First-principles data

Q: What does r2SCAN+rVV10 give for charge-compensated Al-doped tetragonal HfO₂ (P42/nmc) with Al on 6.25% of cation sites and vacancies on 1.56% of O sites (Hf₃₀Al₂O₆₃ SQS supercell, one configuration, matched to the polar phase's (111) plane at -1% biaxial strain, own lowest-energy orientation) (remark: the tetragonal cell is distorted, and is tetragonal only on average)?
A: The Al effective coordination number is 4.0, the mean bond length around Al is 1.792 Å, the Hf effective coordination number is 6.5, the mean bond length around Hf is 2.123 Å, the O effective coordination number is 3.2 and the mean bond length around O is 2.097 Å.

Q: What does HSE06 give for polar orthorhombic (Pca21) HfO2 with La on 18.8% of the cation sites and compensating vacancies on 4.69% of the O sites (stress-free, one quasi-random Hf26La6O61 cell, single domain, axis 1 the long one and 3 along the polarization as counted from fluorite) (remark: not checked against measurements; the polar phase is strongly distorted)?
A: The elastic tensor component C11 is 307 GPa, the elastic tensor component C22 is 342 GPa, the elastic tensor component C33 is 341 GPa, the elastic tensor component C23 is 122 GPa, the elastic tensor component C13 is 100 GPa and the elastic tensor component C12 is 110 GPa.

Task: estimate the HSE06 on r2SCAN+rVV10 geometries result for Sc-doped AlN in the planar-constrained layered hexagonal phase (25% cation substitution, dopants sequentially filling neighboring (0001) planes) (unstrained Al₃₆Sc₁₂N₄₈ supercell) (remark: this method missed its lab check).
Answer: theoretical E_g (counting any defect levels) 4.0 eV

Q: What does PW6B95-D3(BJ)//ωB97X-D3(BJ) give for the reactant complex of the gas-phase insertion MoH2Cp2 + SiF2 → MoH(SiHF2)Cp2 (singlet state) (remark: not checked against measurements)?
A: The enthalpy at 298 K with respect to the infinitely separated reactants is -58.0 kJ/mol.